DFT results

r²SCAN gives Ir-doped Σ9 (114)[1-10] symmetric tilt grain boundary in bcc Mo (substituting for Mo 1.3 Å from the boundary plane, one solute atom per 0.84 nm²) (remark: this method missed its lab check) a segregation energy from substitutional solution in bulk molybdenum (negative when the solute is bound) of -0.99 eV.